First-principles data

hydroxylated α-cristobalite SiO2(101) (single silanols, 4.9 OH/nm²), C atom (in C2H6GaO3; bonded to 2 H, O and Ga) of the adsorbed product of the step O-GaMe2* + O3 → O-GaMe(CH2-OOOH)* (earlier: GaMe3 binds at O-H and loses Me as CH4), coverage 0.61 × 10¹⁴ cm⁻² | r²SCAN+rVV10 (remark: the product may have lower forms) | internuclear distance of the carbon-hydrogen bond: 1.09 Å | internuclear distance of the carbon-oxygen bond: 1.44 Å | internuclear distance of the carbon-gallium bond: 1.97 Å | vertical distance above the highest heavy atom of the adsorbate-free surface: 2.0 Å